First-principles data

aminated monoclinic HfO2(001), with 3.8 bridging NH2 and 3.8 bridging OH per nm², reaction MoCl5 → MoCl4* + Cl*, 1.06 nm² cell by rev-vdW-DF2//r2SCAN+rVV10 (remark: r2SCAN+rVV10 missed its lab check on barriers; a higher saddle may lie on the way; an unconfirmed saddle; the saddle may be that of another motion; the slab has a lower form) => transition-state energy (relative to the separated reactants) -1.44 eV
methylated amorphous SiO2 with 2.8 Si-CH3/nm² and 1.4 OH/nm² (model of SiOCH), reaction O-[C3H9Si]* + Ni(dmap)2 → O-Ni(dmap)* + [C3H9Si]dmap (Ni(dmap)2 = bis(1-dimethylamino-2-propoxo)nickel) at a full inhibitor layer of (dimethylamino)trimethylsilane (bound by SiMe3(NMe2) + H* → SiC3H9* + C2H7N; 0.7 per nm²), 1.45 nm² cell by ωB97M-V//r2SCAN+rVV10 (remark: not checked against measurements; an unconfirmed saddle; one patch of a glass that a learned potential made; the slab may have a lower form) => transition-state energy (relative to the separated reactants) 1.04 eV, activation barrier (from the adsorbed state) 2.05 eV
bare Ru(0001), reaction Hf(NMe2)4 → C8H23HfN4* + H* (by C-H scission; Hf(NMe2)4 = tetrakis(dimethylamido)hafnium) at a full inhibitor layer of pentanenitrile (bound by BuCN → C5H8N* + ½ H2; 2.5 per nm²), 1.57 nm² cell by rev-vdW-DF2//r2SCAN+rVV10 (remark: not checked against measurements) => transition-state energy (relative to the separated reactants) -0.07 eV, activation barrier (from the adsorbed state) 0.61 eV, shift of the transition-state energy by the inhibitor (inhibited less uninhibited surface, each at its best site) 2.76 eV, reaction energy (from the separated reactants to the adsorbed products) -0.48 eV
W (110), bare, reaction [C4H9S]* + SiH2I2 → I* + [C4H9S]SiH2I* at a full inhibitor layer of butanethiol (bound by BuSH → C4H9S* + ½ H2; 6.1 per nm²), less one molecule per cell,, 1.48 nm² cell by rev-vdW-DF2//r2SCAN+rVV10 (remark: not checked against measurements; the reference layer relaxed to a lower form; the top may be a constrained point on the way into the layer) => transition-state energy (relative to the separated reactants) -0.30 eV
bare (100) face of TiN, reaction LaCp3 → La(C5H5)2* + C5H5* (LaCp3 = tris(cyclopentadienyl)lanthanum) at a full inhibitor layer of butanethiol (bound by BuSH → C4H9S* + ½ H2; 5.6 per nm²), less one molecule per cell,, 1.78 nm² cell by optB88-vdW//r2SCAN+rVV10 (remark: not checked against measurements; from a constrained structure, not a true saddle; the reference layer relaxed to a lower form) => transition-state energy (relative to the separated reactants) 4.72 eV, activation barrier (from the adsorbed state) 5.76 eV, shift of the transition-state energy by the inhibitor (inhibited less uninhibited surface, each at its best site) 5.55 eV
Rh (111), bare, reaction [C5H14NSi]* + Hf(NMe2)4 → NMe2* + [C5H14NSi]Hf(NMe2)3* (Hf(NMe2)4 = tetrakis(dimethylamido)hafnium) at a full inhibitor layer of (dimethylamino)trimethylsilane (bound by SiMe3(NMe2) → SiC5H14N* + ½ H2; 2.0 per nm²), 0.99 nm² cell by optB88-vdW//r2SCAN+rVV10 (remark: not checked against measurements; from a constrained structure, not a true saddle; its electronic state is in doubt; r2SCAN+rVV10's magnetism here may be an artefact) => transition-state energy (relative to the separated reactants) 2.81 eV, activation barrier (from the adsorbed state) 4.07 eV
hydroxylated wurtzite ZnO(0001) (5.6 bridging OH/nm²), reaction O-[C3H9Si]* + Ru(EtCp)2 → O-Ru(EtCp)* + [C3H9Si]EtCp (Ru(EtCp)2 = bis(ethylcyclopentadienyl)ruthenium) at a full inhibitor layer of (dimethylamino)trimethylsilane (bound by SiMe3(NMe2) + H* → SiC3H9* + C2H7N; 2.8 per nm²), 1.44 nm² cell by rev-vdW-DF2//r2SCAN+rVV10 (remark: not checked against measurements; from a constrained structure, not a true saddle; the polar slab has an unscreened field) => transition-state energy (relative to the separated reactants) 5.55 eV, activation barrier (from the adsorbed state) 6.00 eV
Pt (111), bare, reaction [C4H9S]* + MoCl5 → Cl* + [C4H9S]MoCl4 at a full inhibitor layer of butanethiol (bound by BuSH → C4H9S* + ½ H2; 5.4 per nm²), less one molecule per cell,, 1.67 nm² cell by rev-vdW-DF2//r2SCAN+rVV10 (remark: not checked against measurements; a lower path may exist; from a constrained structure, not a true saddle; the products lie above the transition state; the top may be a constrained point on the way into the layer) => transition-state energy (relative to the separated reactants) -0.87 eV
amorphous Si3N4 film surface with NH2 and NH site densities of 4.3 and 4.3 nm⁻², respectively, reaction N-H* + Hf(NMe2)4 → N-Hf(NMe2)3* + HNMe2 (Hf(NMe2)4 = tetrakis(dimethylamido)hafnium) at a full inhibitor layer of 1,2-ethanedithiol (bound by ethanedithiol + NH2* → C2H5S2* + NH3; 3.4 per nm²), less one molecule per cell,, 1.16 nm² cell by ωB97M-V//r2SCAN+rVV10 (remark: not checked against measurements; its edge-sharing tetrahedra may be unusually reactive; one patch of a glass that a learned potential made; the reference layer relaxed to a lower form; the slab has a lower form) => transition-state energy (relative to the separated reactants) 0.87 eV, activation barrier (from the adsorbed state) 1.97 eV, shift of the transition-state energy by the inhibitor (inhibited less uninhibited surface, each at its best site) 1.86 eV, reaction energy (from the separated reactants to the adsorbed products) -0.60 eV, reaction energy (from the separated reactants to the separated products) 0.00 eV
AlN(0001), with NH2 on three in four of the top Al atoms and NH3 on the rest, carrying the product of Ru(chd)(CO)3 → Ru(chd)(CO)2* + CO, reaction Ru(chd)(CO)2* + H2 → Ru(chd)(CO)(H2)* + CO (with further changes of bonds), 1.00 nm² cell by optB88-vdW//r2SCAN+rVV10 (remark: not checked against measurements; a higher saddle may lie on the way; the ligand could probably leave far faster unaided; the polar slab has an unscreened field; the reference surface relaxed to a lower form; the saddle may be that of another motion; the surface rearranged as it relaxed) => transition-state energy (relative to the separated reactants) 2.09 eV
Cu (111), bare, reaction [C6H6N]* + Si2Cl6 → Cl* + [C6H6N]Si(SiCl3)Cl2 at a full inhibitor layer of aniline (bound by aniline → C6H6N* + ½ H2; 5.4 per nm²), less one molecule per cell,, 1.48 nm² cell by r2SCAN+rVV10 (remark: not checked against measurements; a higher saddle may lie on the way; a lower path may exist; from a constrained structure, not a true saddle; the top may be a constrained point on the way into the layer) => transition-state energy (relative to the separated reactants) 2.27 eV
Mo (110), bare, reaction MoO2Cl2 → MoOCl2* + O* at a full inhibitor layer of butanethiol (bound by BuSH → C4H9S* + ½ H2; 5.9 per nm²), less one molecule per cell,, 1.54 nm² cell by rev-vdW-DF2//r2SCAN+rVV10 (remark: not checked against measurements; from a constrained structure, not a true saddle; its electronic state is in doubt; the top may be a constrained point on the way into the layer) => transition-state energy (relative to the separated reactants) -0.59 eV, shift of the transition-state energy by the inhibitor (inhibited less uninhibited surface, each at its best site) 4.05 eV
amorphous InGaZnO4 with 6.9 OH per nm², reaction Ru(tmm)(CO)3 → Ru(tmm)(CO)2* + CO (Ru(tmm)(CO)3 = tricarbonyl(trimethylenemethane)ruthenium) at a full inhibitor layer of aniline (bound by aniline + OH* → C6H6N* + H2O; 4.3 per nm²), less one molecule per cell,, 1.16 nm² cell by optB88-vdW//r2SCAN+rVV10 (remark: not checked against measurements; a higher saddle may lie on the way; one patch of a glass that a learned potential made; the slab has a lower form) => transition-state energy (relative to the separated reactants) 2.08 eV, activation barrier (from the adsorbed state) 2.98 eV, shift of the transition-state energy by the inhibitor (inhibited less uninhibited surface, each at its best site) 1.52 eV
wurtzite CoO(0001) with 5.7 bridging OH per nm² (a model of cobalt's native oxide), reaction [C2H5O]* + Ru(tmm)(CO)3 → [C2H5O]Ru(tmm)(CO)2* + CO (Ru(tmm)(CO)3 = tricarbonyl(trimethylenemethane)ruthenium) at a full inhibitor layer of ethanol (bound by EtOH + OH* → C2H5O* + H2O; 5.7 per nm²), less one molecule per cell,, 1.40 nm² cell by r2SCAN+rVV10 (remark: not checked against measurements; from a constrained structure, not a true saddle; other bonds change too) => transition-state energy (relative to the separated reactants) 2.63 eV, activation barrier (from the adsorbed state) 3.04 eV
amorphous Al2O3 with 7.2 OH per nm², reaction O-H* + MoCl5 → O-MoCl4* + HCl at a full inhibitor layer of octylphosphonic acid (bound by OctPO3H2 → OctPO3H2*; 4.5 per nm²), less one molecule per cell,, 1.11 nm² cell by HSE06-D3(BJ)//r2SCAN+rVV10 (remark: not checked against measurements; from a constrained structure, not a true saddle; one patch of a glass that a learned potential made; the reference layer relaxed to a lower form; the slab has a lower form; the true top may be higher) => transition-state energy (relative to the separated reactants) 0.30 eV, activation barrier (from the adsorbed state) 1.41 eV, shift of the transition-state energy by the inhibitor (inhibited less uninhibited surface, each at its best site) 1.75 eV
a-MoO3 with 4.1 OH/nm² (Mo native oxide model), reaction [C2H3O2]* + MoO2Cl2 → Cl* + [C2H3O2]MoO2Cl* at a full inhibitor layer of acetic acid (bound by AcOH + OH* → C2H3O2* + H2O; 4.1 per nm²), less one molecule per cell,, 1.46 nm² cell by ωB97M-V//r2SCAN+rVV10 (remark: not checked against measurements; a structure isn't fully relaxed; from a constrained structure, not a true saddle; one patch of a glass that a learned potential made; the reference layer relaxed to a lower form) => transition-state energy (relative to the separated reactants) -0.11 eV, activation barrier (from the adsorbed state) 0.54 eV